Calculated properties

| Crystal | Symmetry | Theory | Result |
|---|---|---|---|
| CoNi5 | P-6m2, hexagonal | LDA | net magnetic moment μ 0.77 μ_B/atom |
| CaCu2GaSi | I4mm, tetragonal | rMS-RPBEl | atomic volume 17.2 Å³/atom |